HSE06 ΔSCF on r²SCAN geometries predicts that the nearest metal to an H on metal at an O vacancy holding one H (charge -1; with two electrons trapped on metals) in glassy InGaZnO₄ (remark: not checked against measurements; a learned potential made the glass; without the cell's charged background, about 0.2 eV higher per unit of positive charge; most sites may ionize in a larger cell; some sites include a lasting rearrangement of the glass; most sites are probably less stable than at charge +1) has an average In 3d binding energy shift for 16 sites occupied by In, with respect to the In average in the defect-free film of -0.21 eV, a lowest In 3d chemical shift from the mean indium binding energy in the defect-free film (16 sites where the atom is indium) of -0.67 eV, a highest In 3d core-level shift among 16 In sites, relative to the mean In 3d binding energy of the defect-free film of 0.34 eV, an In 3d core-level binding energy shift relative to the In average in the defect-free film, averaged over the 7 sites bonded to 4 O and 1 H of -0.17 eV and an In 3d core-level binding energy shift relative to the In average in the defect-free film, averaged over the 7 sites bonded to 5 O and 1 H of -0.32 eV.

r²SCAN+rVV10//rev-vdW-DF2 gives the reaction Hf(CH3O)(MeCp)(CH3)* → Hf(CH3O)(CH3)* + (MeCp)* on Hf/N-terminated HfN(100) (remark: this method puts whole depositions too far uphill) a reaction energy at infinite separation of the adsorbed species of 0.60 eV.